First-principles data

W at the Σ13 (510)[001] symmetric tilt grain boundary in bcc Mo, solute coverage of one atom per 0.76 nm² | r²SCAN (remark: not checked against measurements) | free-surface segregation energy from a substitutional site in bulk Mo (negative if bound) (solute at its most stable site on either fracture surface): 0.00 eV
wurtzite-phase Al0.67Sc0.33N (0001) layer between two grounded Ti-terminated TiN (111) contacts, 8 cation planes thick, ordered alloy with zigzag chains of the rarer cation, rock-salt TiN strained to fit the film, abrupt single-domain model, with 2/3 N added for each outermost cation at its top interface, polarized away from the top interface | r2SCAN+rVV10 (remark: not checked against measurements) | mean out-of-plane polar cation-anion offset in the bulk: 0.50 Å